First-principles data

transition-state theory on rev-vdW-DF2//r2SCAN+rVV10 gives the reaction O-[C3H9Si]* + HfI4 → O-HfI3* + [C3H9Si]I at a full inhibitor layer of (dimethylamino)trimethylsilane (bound by SiMe3(NMe2) + H* → SiC3H9* + C2H7N; 2.8 per nm²) on a-SiO₂ (4.1 OH/nm²) (lateral cell area 1.45 nm², under 10 Pa of gas) (remark: not checked against measurements; one patch of a glass that a learned potential made; the slab has a lower form; with estimated vibrations) a base-10 logarithm of the per-site net rate in s⁻¹ at 150 °C, assuming no competing reactions of -22.1, a base-10 logarithm of the per-site net rate in s⁻¹ at 250 °C, assuming no competing reactions of -18.1 and a base-10 logarithm of the per-site net rate in s⁻¹ at 350 °C, assuming no competing reactions of -15.4.